| Formula | Space group | Method | Result |
|---|---|---|---|
| PbAl$_{12}$O$_{19}$ (lead hexaaluminate) | P6$_{3}$/mmc, no. 194 | DFT-HSE06 | theoretical bandgap energy 5.8 eV |
| intermetallic Ta$_{2}$Ru$_{3}$Hg$_{2}$ | I4/mmm, no. 139 | DFT-r2SCAN | ρ 14.60 g/cm³; energy above the convex hull of competing phases 84 meV atom⁻¹; E$_{coh}$ per atom 5.29 eV per atom; density of states at the Fermi energy 0.25 per eV per atom |
| titanium molybdenum nitride Ti$_{12}$Mo$_{4}$N$_{15}$ | P4/mmm, no. 123 | DFT-r2SCAN | shear modulus 187 GPa; Young's modulus of elasticity 466 GPa |
| Y5NiBi2 | Pnma | DFT-PBEsol | bulk modulus B 62 GPa |